Computed values

Within r²SCAN + Landauer transport, Ta segregated to the Σ3 (112)[1$\bar{1}$0] coherent twin STGB in body-centred cubic W (replacing W, 2.71 solute atoms per nm²) (remark: this method missed its lab check on pure metals' clean boundaries; the solute hardly binds there; the solute's site lies off the boundary plane; may not be converged) is found to have an excess specific resistance relative to the clean boundary of 0.070 fΩ m², a specific resistance (resistance × area) of 1.07 fΩ m², a ⟨R⟩, average electron reflection probability of 47.2 % and a conductance per area from the Landauer formula of 0.4426 ×10¹⁵ S/m².